Formula; Symmetry; System; Functional; Theoretical band gap [eV]
O6Pb2ScTa; P4/mmm; -; DFT-HSE06; 3.17
O6PbSnSr2; I4/m; external pressure of 6 GPa; DFT-PBE; 1.09
CdH6Pt; R-3; -; DFT-PBEsol; 0.75
Al3As2P; P3m1; -; DFT-r2SCAN; 1.73